First-principles data

Sn substituting for Ta in CuTa2O6 (Immm) (1 in 8) was studied in PBEsol+SOC (remark: doubtful: the moment doesn't fit the electron count, so bands are partly filled on this k-mesh), where its total spin magnetic moment of the cell equals 2.178 μB, its largest single-site spin moment (m_max) equals 0.551 μB and its maximum on-site orbital magnetic moment (absolute value) equals 0.037 μB.
A substitutional Na impurity at the Ni site (NaNi) in barium nickelate (No. 186) (1 of 6 replaced) was studied in HLE16, where its total spin magnetic moment of the cell equals 3.004 μB and its largest single-site spin moment (m_max) equals 0.305 μB.
Within PBEsol, As substituting for C in CsAgC2 (P42/mmc) (1 in 16) is found to have a total spin magnetic moment of the cell of 1 μB and a largest single-site spin moment (m_max) of 0.236 μB.
Within PBEsol, a substitutional Al impurity at the Hg site (AlHg) in HgAg2SiSe2Te2 (No. 5) (1 of 4 replaced) (remark: doubtful) is found to have a total spin magnetic moment of the cell of 0.333 μB and a largest single-site spin moment (m_max) of 0.044 μB.
Within PBEsol+SOC, a substitutional Ta impurity at the Cu site (TaCu) in delafossite CuScO2 (No. 166) (1 of 7 replaced) is found to have a total spin magnetic moment of the cell of 1.988 μB, a largest single-site spin moment (m_max) of 0.862 μB and a maximum on-site orbital magnetic moment (absolute value) of 0.075 μB.
Within AM05, a substitutional C impurity at the N site (CN) (site 1 of 4) in Ga3In4N7 (No. 119) (dopant: C, 7.14%) (remark: doubtful) is found to have a total spin magnetic moment of the cell of 0.222 μB and a largest single-site spin moment (m_max) of 0.090 μB.
A neutral missing Pd atom (VPd) in a sheet of Pd2Se3 (20-atom host supercell) was studied in r2SCAN (remark: doubtful), where its total spin magnetic moment of the cell equals 0.444 μB and its largest single-site spin moment (m_max) equals 0.058 μB.
A neutral missing N atom (VN) (site 4 of 8) in AlGaIn6N8 (No. 8) (32-atom host supercell) was studied in HSE06 (remark: doubtful), where its total spin magnetic moment of the cell equals 0.000 μB and its largest single-site spin moment (m_max) equals 0.000 μB.
Within r²SCAN+rVV10, neutral interstitial Co (Co_{i}) in RuLaBa2O6 (No. 148) (30-atom host supercell) (remark: not the ground state) is found to have a total spin magnetic moment of the cell of 8 μB and a largest single-site spin moment (m_max) of 1.554 μB.
A substitutional Si impurity at the Ga site (Si_{Ga}) in GaNi9V2 (No. 123) (1 of 4 replaced) was studied in r2SCAN (remark: doubtful), where its total spin magnetic moment of the cell equals 4.325 μB.
A neutral Cd vacancy (site 2 of 3) in Cd3Ga2GeO8 (Cm) (28-atom cell) was studied in AM05, where its total spin magnetic moment of the cell equals 2 μB and its largest single-site spin moment (m_max) equals 0.543 μB.
Within optB86b-vdW, a neutral missing P atom (VP) (site 4 of 4) in Al2InP3 (No. 146) (48-atom host supercell) is found to have a total spin magnetic moment of the cell of 0.997 μB and a largest single-site spin moment (m_max) of 0.047 μB.